DFT results

ωB97M-V//ωB97X-D3(BJ) gives gaseous TiMeF3 (name: trifluoro(methyl)titanium) a Ti 3d share of the extra electron's orbital in the relaxed anion of 79 %, a F 2p share of the extra electron's orbital in the relaxed anion of 9 %, a share of the extra electron's orbital in the relaxed anion that lies outside the free atoms' occupied shells of 9 % and a root-mean-square radius of the extra electron's orbital in the relaxed anion of 1.1 Å.

ωB97M-V//ωB97X-D3(BJ) predicts that the formation of RhH₃(CO)₃ from RhH(CO)₃ and H₂ by gas-phase oxidative addition (remark: this method missed its lab check on activation energies; a lower saddle may exist) has a transition-state enthalpy at 298 K (relative to the separated reactants, singlet path, step 1 of 2) of -0.3 kJ/mol.